Simulation summary

The (11-20) surface plane of NbCoRu (P6_3/mmc) was studied in r2SCAN meta-GGA, where its adsorption energy of H by r2SCAN equals -0.88 eV. Within HSE06 hybrid DFT, Ca26Pb(O2)27 (I4/mmm) is found to have a calculated band gap with spin-orbit coupling of 4.46 eV.